| formula | symmetry | system | theory | remark | result |
|---|---|---|---|---|---|
| Ba4PbBi2SnO12 | R3 | - | r²SCAN | - | lowest of the three principal plasma energies 1.45 eV; second-largest principal plasma energy ħω_p as a fraction of the largest 1; flat-surface absorptance averaged over the solar spectrum 77 %; light transmittance τv of a layer of thickness 200 nm under daylight illumination 8 %; plasmonic quality factor −ε1/ε2 at 555 nm 0.00; reflectance at 555 nm 13 % |
| Na₂In₂Bi₂Sb₅As | Pmn2₁, orthorhombic | - | r2SCAN's bands fitted to HSE06's (with spin-orbit coupling) | - | Eg used (HSE06+SOC) 0.48 eV |
| ZnBe₂Te₃ | Cmc2₁, orthorhombic | temperature: 300 | r2SCAN+rVV10 | - | lattice contribution to the c-axis thermal conductivity at 300 K from Boltzmann transport theory at the r2SCAN level 19.75 W/m·K |
| KHf₂Ni₂BiSb₂ | P3m1, trigonal | - | HSE | - | computed minimum direct band gap 0.83 eV |
| V₁₃O₁₆ | Fmm2, orthorhombic | - | SCAN | the magnetic order is undecided | net spin moment 0.20 μB per atom |
| Mg₂BiN | P6₃/mmc, hexagonal | - | r²SCAN | - | compression modulus 76 GPa |
| Sr10Au5Bi2Sb3 | I4/mmm | temperature: 600, bands: hse06, carriers: electrons, doping: 19 | perturbation theory (r2SCAN) | - | ε∞ (AMSET input) 19.9 |
| CH₂BN | Pmm2, orthorhombic | - | r2SCAN+rVV10 | - | net spin moment 0.00 μB per atom |
| HfTiTa₂Al₃ | P6̄m2, hexagonal | - | r²SCAN | - | cell volume per atom 17.2 Å³ per atom |
| Ag₃Cu₈AuO₆ | C2/m, monoclinic | temperature: 600, bands: hse06, carriers: electrons, doping: 19 | strained cells' levels (r2SCAN, without spin-orbit coupling) | - | electron deformation potential 4.2 eV |
| RbKTa₂O₆ | R3m, rhombohedral | - | DD-RSH-CAM with spin-orbit coupling | - | computed energy band gap 4.60 eV |
| TlCu₃In₆SiTe₁₃ | P1, triclinic | - | r2SCAN+rVV10 | - | compression modulus 25 GPa |